MACE-MPA-0 (machine-learned potential) run on Ba2SnTaO6 (#123) finished: lowest Γ-point phonon frequency excluding acoustic modes (imaginary reported as negative) = -57.63 cm^-1
PBEsol run on NaHF2 (#166) finished: lowest Γ-point phonon frequency excluding acoustic modes (imaginary reported as negative) = 154.8 cm^-1, average high-frequency dielectric constant = 1.728
GFN1-xTB (tight binding) run on hexagonal close-packed Ir, -3% biaxial strain in the (0001) plane finished: lowest Γ-point phonon frequency excluding acoustic modes (imaginary reported as negative) = 61.45 cm^-1
PBE+D3(BJ) run on beta-GaSe (P63/mmc), +3.38% shear strain between [1-100] and [0001] finished: lowest Γ-point phonon frequency excluding acoustic modes (imaginary reported as negative) = 16.94 cm^-1
PBE run on LaMgSi (I41md) (remark: doubtful) finished: lowest Γ-point phonon frequency excluding acoustic modes (imaginary reported as negative) = 83.93 cm^-1
LDA run on Sr2MgWO6 (I4/m), +2% biaxial strain in the (001) plane finished: lowest Γ-point phonon frequency excluding acoustic modes (imaginary reported as negative) = -66.49 cm^-1
PET-OMat-S (machine-learned potential) run on Y3C2Br (#164), +0.75% biaxial strain in the (0001) plane finished: lowest Γ-point phonon frequency excluding acoustic modes (imaginary reported as negative) = 57.57 cm^-1
PBEsol run on GaBNP (P3m1), at 10 GPa finished: lowest Γ-point phonon frequency excluding acoustic modes (imaginary reported as negative) = 147.8 cm^-1
PBEsol run on Ruddlesden-Popper Ba2PbO4 (I4/mmm) finished: lowest Γ-point phonon frequency excluding acoustic modes (imaginary reported as negative) = 68.24 cm^-1, average high-frequency dielectric constant = 5.137
MACE-MPA-0 (machine-learned potential) run on VFeSb (#216), on the lattice of NbFeSb finished: lowest Γ-point phonon frequency excluding acoustic modes (imaginary reported as negative) = 159.5 cm^-1
PBE run on WC-type NbN, -2.4% biaxial strain in the (10-10) plane, other dimensions held finished: lowest Γ-point phonon frequency excluding acoustic modes (imaginary reported as negative) = 549.8 cm^-1
r2SCAN run on NiCuAl2 (#123), +1% biaxial strain in the (100) plane finished: lowest Γ-point phonon frequency excluding acoustic modes (imaginary reported as negative) = 152.1 cm^-1
PBEsol run on VCoSi (#216) finished: lowest Γ-point phonon frequency excluding acoustic modes (imaginary reported as negative) = 308.7 cm^-1
rVV10 run on NaYF4 (#166) finished: lowest Γ-point phonon frequency excluding acoustic modes (imaginary reported as negative) = 106.5 cm^-1
MACE-MPA-0 (machine-learned potential) run on BaPbSn2O6 (#38) finished: lowest Γ-point phonon frequency excluding acoustic modes (imaginary reported as negative) = -41.48 cm^-1
Tersoff (force field) run on Ge3Si (P63mc), -2.4% biaxial strain in the (0001) plane finished: lowest Γ-point phonon frequency excluding acoustic modes (imaginary reported as negative) = 76.69 cm^-1